HSE06 ΔSCF on r2SCAN geometries run on a-Ga₂O₃, O atom (neighbours Ga at 1.91 Å (which has 4 O), Ga at 1.93 Å (5 O), Ga at 2.24 Å (5 O), Ga at 2.27 Å (5 O); 1.55 Å from the defect) at an O vacancy (charge +2; the missing O was bonded to 3 Ga; nearest metals Ga at 1.7 Å, Ga at 2.0 Å, Ga at 2.8 Å, Ga at 3.3 Å and Ga at 3.3 Å) (remark: not checked against measurements; a learned potential made the glass; includes a lasting rearrangement of the glass; without the cell's charged background, about 0.2 eV higher per unit of positive charge) finished: core-level O 1s binding-energy shift (relative to its element's mean in the defect-free film) = 0.10 eV
LAK on r2SCAN geometries run on amorphous phase of InGaZnO₄ (3 K/ps quench), In atom (neighbours O at 2.01, 2.02, 2.12, 2.33 and 2.43 Å; nearest metal In at 3.14 Å; 3.89 Å from the defect) at interstitial H (charge +1; as a hydroxyl; nearest metals Ga at 2.3 Å, Ga at 2.6 Å, In at 2.8 Å, Zn at 2.9 Å and In at 3.0 Å) (remark: such values missed their lab check, which had only other elements; a learned potential made the glass; includes a lasting rearrangement of the glass; the sign means little, as η is near 1) finished: quadrupole coupling C_Q of ¹¹⁵In = -307 MHz, field-gradient asymmetry η = 0.97
ωB97X-D3(BJ) run on vapor-phase oxidative addition (OA) step Rh(CH₂CHCH₂)(CO)₂ + CH₄ → RhH(CH₂CHCH₂)(CH₃)(CO)₂ finished: Hirshfeld charge on the Rh in the first reactant = 0.16 e, C-H distance (reacting bond in the second reactant) = 1.10 Å, C-H Mayer bond order (reacting bond in the second reactant) = 1.00, Hirshfeld charge on the C in the second reactant = -0.17 e
r²SCAN run on Cl substituting for Cu at the coincidence interface of Al-terminated θ-CuAl2(001) with Ti(0001), one solute atom per 1.08 nm², with Ti strained 0.1% and -3.6% to fit a 3:15 surface-cell match at 15° rotation (remark: not checked against measurements; an idealized interface, with no sites tried inside the Ti; the partner has distorted; may depend strongly on the coverage; the host has moments that may be an artifact; the interface was relaxed in a higher electronic state; the conductor would break within itself first; the fracture surfaces are metastable) finished: free-surface segregation energy from its most stable form, off the lattice sites beside an empty Cu site, in bulk CuAl2 (negative if bound) (solute on the Ti fracture surface) = -5.01 eV
r2SCAN+rVV10 run on Si₃₀B₈O₇₂ model of borosilicate glass with four B for every 15 Si, one HF molecule, lowest-energy interstitial site of one cell, centre 2.53 Å from the nearest pristine host atom, shortest contact with the host H···O 1.62 Å, static configuration (remark: the glass is a bond-switching model) finished: Bader charge of the molecule = -0.04 e, bond length in the molecule = 0.961 Å, largest displacement of an atom of the glass = 0.27 Å, strain energy of the glass = 0.11 eV
rev-vdW-DF2 run on clean rutile SnO₂(110) slab, ordered monolayer of the alcohol C12H26O (R-OH → RO* + H*, R = dodecyl, H* on a surface anion) (remark: not checked against measurements; sensitive to the slab's thickness; a small difference, which magnifies errors) finished: reaction energy per added molecule (on going from 2.33 to 3.11 per nm², negative if favourable) = -2.2 eV
r²SCAN run on amorphous indium gallium zinc oxide with an atomic ratio of In:Ga:Zn = 1:1:2, Ga atom (with a share of the trapped electrons; neighbours O at 1.85, 2.00 and 2.00 Å; nearest metal In at 2.67 Å; 3.93 Å from the defect) at interstitial H (charge -1; as a hydroxyl; nearest metals Zn at 2.5 Å, Zn at 2.6 Å, Zn at 2.6 Å, Zn at 2.6 Å and In at 2.7 Å) (remark: such values missed their lab check; a learned potential made the glass; it may ionize in a larger cell; metals trap two of the electrons, and in HSE06 such forms are almost never as stable as charge +1; includes a lasting rearrangement of the glass) finished: quadrupole coupling C_Q of ⁷¹Ga = -30.7 MHz, field-gradient asymmetry η = 0.81
r²SCAN run on Ru (ruthenium) [#225], under [111] uniaxial compressive stress (remark: past the first instability in r2SCAN) finished: transverse strain (along [1-10], at 6% compressive strain) = 1.4 %, transverse strain (along [1-10], at 8% compressive strain) = 2.1 %, transverse strain (along [1-10], at 10% compressive strain) = 3.0 %, transverse strain (along [1-10], at 12% compressive strain) = 4.0 %, transverse strain (along [1-10], at 14% compressive strain) = 5.5 %, transverse strain (along [1-10], at 15% compressive strain) = 6.5 %